DFT results

tetragonal IrPtCu (P4/nmm) by HSE06 -> bulk modulus 237 GPa
Y3SiC (Pm-3m) by r2SCAN -> bulk modulus 90 GPa
PdPtNi2Te8 (C2/m) by HSE06+D3(BJ) -> bulk modulus 80 GPa
rhombohedral NaIrSe₂ (R-3m) by PBEsol -> bulk modulus 60 GPa
tetragonal Cu₂InMnSe₄ (I-42m) by PET-OMat-S (machine-learned potential) -> bulk modulus 56 GPa
monoclinic ZrTiTe₄Br₄ (C2) by MACE-MPA-0+D3(BJ) (machine-learned potential) -> bulk modulus 23 GPa
HfZrIn (P63/mmc) by PBEsol -> bulk modulus 112 GPa
orthorhombic InGa₄P₅ (Imm2) by PBEsol -> bulk modulus 80 GPa
MgCdHg3S5 (R3m) by PBEsol -> bulk modulus 60 GPa
K2PtCl6-type K₂SiH₆ by PBEsol -> bulk modulus 21 GPa
ScHfZnSn (P4mm) by PBEsol -> bulk modulus 92 GPa
La2PbSnO6 (R-3) by PET-MAD-S 1.6 (machine-learned potential) -> bulk modulus 91 GPa
orthorhombic CdVAlO₄ (Imma) by PBEsol -> bulk modulus 180 GPa
rhombohedral AlCoF₆ (R-3) by PBEsol -> bulk modulus 33 GPa
trigonal Sc₃In₂YN₆ (P-3m1) by PBEsol -> bulk modulus 193 GPa
tetragonal zircon BiVO4 (I41/amd) by PBEsol -> bulk modulus 122 GPa [expt.: BiVO4 (C2/c): bulk modulus 150 GPa]
Sc2HfN3 (Immm) by PBEsol -> bulk modulus 237 GPa
cubic VCoSi (F-43m) by PBEsol -> bulk modulus 208 GPa
tetragonal Sc₃Ru₂Si (P4/mmm) by PET-OMat-S (machine-learned potential) -> bulk modulus 125 GPa
Ca2AuBi (Fm-3m) by r2SCAN -> bulk modulus 46 GPa
tetragonal MgBeSn₂As₄ (I-4) by PBEsol -> bulk modulus 59 GPa
monoclinic In₂AlP₂As (Cm) by PET-OMat-S (machine-learned potential) -> bulk modulus 62 GPa
tetragonal Tl₂LiIrCl₆ (I4/m) by PET-MAD-S 1.6 (machine-learned potential) -> bulk modulus 28 GPa
orthorhombic Sc₂HfS₄ (Cmmm) by PBEsol -> bulk modulus 81 GPa